DFT results

the Boltzmann equation for a metal (on r²SCAN's electron-phonon coupling, with PBEsol's spin-orbit correction) gives In2Te in P-3m1, #164 (spin-orbit: if heavy) a r2SCAN electron-phonon resistivity at 300 K, SOC-corrected where applicable of 33.71 μΩ·cm, a r2SCAN electron-phonon resistivity at 300 K in the lowest-resistivity direction, including any SOC correction of 28.08 μΩ·cm, a r2SCAN electrical resistivity anisotropy ratio (max/min, including any SOC correction) of 1.33, an electron mean free path λ at 300 K (r2SCAN, with any SOC correction) of 7.7 nm, an electron Drude lifetime τD at T = 300 K from r2SCAN, with spin–orbit correction if any of 7.4 fs and a ρ(300 K) for 8 nm × 8 nm wire (r2SCAN, SOC-corrected where applicable) of 53.4 μΩ·cm.

phonons alone in r²SCAN, at 300 K predicts that CrB-type zirconium monosilicide (spin-orbit: if heavy) has a r2SCAN electron-phonon resistivity at 300 K, SOC-corrected where applicable of 13.42 μΩ·cm and an electron mean free path λ at 300 K (r2SCAN, with any SOC correction) of 18.6 nm.

phonons alone in r²SCAN, at 300 K gives Y2N in R-3m (spin-orbit: if heavy) a r2SCAN electron-phonon resistivity at 300 K, SOC-corrected where applicable of 45.54 μΩ·cm and an electron mean free path λ at 300 K (r2SCAN, with any SOC correction) of 3.8 nm.

the Boltzmann equation for a metal (on r²SCAN's electron-phonon coupling, with PBEsol's spin-orbit correction) predicts that LuScSb2 in R-3m (spin-orbit: if heavy) has a r2SCAN electron-phonon resistivity at 300 K, SOC-corrected where applicable of 20.67 μΩ·cm, a r2SCAN electron-phonon resistivity at 300 K in the lowest-resistivity direction, including any SOC correction of 20.48 μΩ·cm, a r2SCAN electrical resistivity anisotropy ratio (max/min, including any SOC correction) of 1.01, an electron mean free path λ at 300 K (r2SCAN, with any SOC correction) of 27.5 nm, an electron Drude lifetime τD at T = 300 K from r2SCAN, with spin–orbit correction if any of 39.3 fs and a ρ(300 K) for 8 nm × 8 nm wire (r2SCAN, SOC-corrected where applicable) of 89.7 μΩ·cm.

phonons alone in r²SCAN, at 300 K gives Ni3Ga2Al in P6/mmm (spin-orbit: if heavy) a r2SCAN electron-phonon resistivity at 300 K, SOC-corrected where applicable of 6.96 μΩ·cm and an electron mean free path λ at 300 K (r2SCAN, with any SOC correction) of 16.7 nm.

phonons alone in r²SCAN, at 300 K gives Mo5As4Se in P-6m2 (spin-orbit: if heavy) a r2SCAN electron-phonon resistivity at 300 K, SOC-corrected where applicable of 16.87 μΩ·cm and an electron mean free path λ at 300 K (r2SCAN, with any SOC correction) of 8.9 nm.

the Boltzmann equation for a metal (on r²SCAN's electron-phonon coupling, with PBEsol's spin-orbit correction) gives PtTe2 in P-3m1 (spin-orbit: if heavy) a r2SCAN electron-phonon resistivity at 300 K, SOC-corrected where applicable of 38.22 μΩ·cm, a r2SCAN electron-phonon resistivity at 300 K in the lowest-resistivity direction, including any SOC correction of 38.10 μΩ·cm, a r2SCAN electrical resistivity anisotropy ratio (max/min, including any SOC correction) of 1.00, an electron mean free path λ at 300 K (r2SCAN, with any SOC correction) of 7.5 nm, an electron Drude lifetime τD at T = 300 K from r2SCAN, with spin–orbit correction if any of 11.2 fs and a ρ(300 K) for 8 nm × 8 nm wire (r2SCAN, SOC-corrected where applicable) of 67.3 μΩ·cm.

the Boltzmann equation for a metal (on r²SCAN's electron-phonon coupling, with PBEsol's spin-orbit correction) predicts that Sc2HfB4O in R-3m, #166 (spin-orbit: if heavy) has a r2SCAN electron-phonon resistivity at 300 K, SOC-corrected where applicable of 17.61 μΩ·cm, an intrinsic (phonon-limited) resistivity along the easy transport direction at 300 K of 15.44 μΩ·cm, a ρ_max/ρ_min over crystal directions of 1.59, an electron mean free path λ at 300 K (r2SCAN, with any SOC correction) of 13.4 nm, an electron Drude lifetime τD at T = 300 K from r2SCAN, with spin–orbit correction if any of 20.3 fs and a ρ(300 K) for 8 nm × 8 nm wire (r2SCAN, SOC-corrected where applicable) of 36.9 μΩ·cm.

phonons alone in r²SCAN, at 300 K gives NbBeB in P6_3/mmc, #194 (spin-orbit: if heavy) a r2SCAN electron-phonon resistivity at 300 K, SOC-corrected where applicable of 11.63 μΩ·cm and an electron mean free path λ at 300 K (r2SCAN, with any SOC correction) of 31.3 nm.

the Boltzmann equation for a metal (on r²SCAN's electron-phonon coupling, with PBEsol's spin-orbit correction) gives Rh3Sn2Ge in P-6, #174 (spin-orbit: if heavy) a r2SCAN electron-phonon resistivity at 300 K, SOC-corrected where applicable of 11.52 μΩ·cm, a r2SCAN electron-phonon resistivity at 300 K in the lowest-resistivity direction, including any SOC correction of 4.29 μΩ·cm, a r2SCAN electrical resistivity anisotropy ratio (max/min, including any SOC correction) of 17.09, an electron mean free path λ at 300 K (r2SCAN, with any SOC correction) of 13.0 nm, a τ_Drude(300 K) of 14.5 fs and a ρ(300 K) for 8 nm × 8 nm wire (r2SCAN, SOC-corrected where applicable) of 6.6 μΩ·cm.

phonons alone in r²SCAN, at 300 K predicts that C11b Zr2Pd (spin-orbit: if heavy) has a r2SCAN electron-phonon resistivity at 300 K, SOC-corrected where applicable of 20.71 μΩ·cm and an electron mean free path λ at 300 K (r2SCAN, with any SOC correction) of 7.5 nm.

phonons alone in r²SCAN, at 300 K predicts that Mo2RuAl4B2 in Cmmm, #65 (spin-orbit: if heavy) has a r2SCAN electron-phonon resistivity at 300 K, SOC-corrected where applicable of 35.36 μΩ·cm and an electron mean free path λ at 300 K (r2SCAN, with any SOC correction) of 10.5 nm.

the Boltzmann equation for a metal (on r²SCAN's electron-phonon coupling, with PBEsol's spin-orbit correction) predicts that CdInTe2 in R-3m (spin-orbit: if heavy) has a r2SCAN electron-phonon resistivity at 300 K, SOC-corrected where applicable of 23.06 μΩ·cm, a r2SCAN electron-phonon resistivity at 300 K in the lowest-resistivity direction, including any SOC correction of 22.51 μΩ·cm, a r2SCAN electrical resistivity anisotropy ratio (max/min, including any SOC correction) of 1.08, an electron mean free path λ at 300 K (r2SCAN, with any SOC correction) of 10.9 nm, an electron Drude lifetime τD at T = 300 K from r2SCAN, with spin–orbit correction if any of 9.5 fs and a ρ(300 K) for 8 nm × 8 nm wire (r2SCAN, SOC-corrected where applicable) of 55.1 μΩ·cm.

phonons alone in r²SCAN, at 300 K predicts that ScZrRu2 in Fm-3m, #225 (spin-orbit: if heavy) has a r2SCAN electron-phonon resistivity at 300 K, SOC-corrected where applicable of 4.33 μΩ·cm and an electron mean free path λ at 300 K (r2SCAN, with any SOC correction) of 27.9 nm.

phonons alone in r²SCAN, at 300 K predicts that CaMg5Pd in Cmcm, #63 (spin-orbit: if heavy) has a r2SCAN electron-phonon resistivity at 300 K, SOC-corrected where applicable of 10.75 μΩ·cm and an electron mean free path λ at 300 K (r2SCAN, with any SOC correction) of 15.0 nm.

the Boltzmann equation for a metal (on r²SCAN's electron-phonon coupling, with PBEsol's spin-orbit correction) predicts that Sc7As4Te3 in R-3m, #166 (spin-orbit: if heavy) has a r2SCAN electron-phonon resistivity at 300 K, SOC-corrected where applicable of 25.83 μΩ·cm, a r2SCAN electron-phonon resistivity at 300 K in the lowest-resistivity direction, including any SOC correction of 17.35 μΩ·cm, a r2SCAN electrical resistivity anisotropy ratio (max/min, including any SOC correction) of 63.67, an electron mean free path λ at 300 K (r2SCAN, with any SOC correction) of 9.1 nm, an electron Drude lifetime τD at T = 300 K from r2SCAN, with spin–orbit correction if any of 19.4 fs and a ρ(300 K) for 8 nm × 8 nm wire (r2SCAN, SOC-corrected where applicable) of 28.6 μΩ·cm.